Computed values

vanadium(II) oxide (space group Pmmn, no. 59) (at 600 K) was studied in r2SCAN+U, where its phonon thermal conductivity equals 27 W m-1 K-1, its isotopically pure κph equals 27 W m-1 K-1, its lattice thermal conductivity at a grain size of 100 nm equals 18 W m-1 K-1, its lattice thermal diffusivity (D_lat) equals 6.9 mm²/s, its isochoric heat capacity per unit volume equals 3.88 MJ/(m³ K) and its heat-capacity-weighted anharmonic phonon linewidth as a percentage of frequency equals 1.5.
Within r²SCAN, magnesium germanium nitride (space group Cm, no. 8) (at 300 K) is found to have a phononic part of the thermal conductivity for heat flow along the crystallographic a axis of 58 W m-1 K-1, a b-axis lattice thermal conductivity of 80 W m-1 K-1 and a phonon thermal conductivity parallel to c of 49 W m-1 K-1.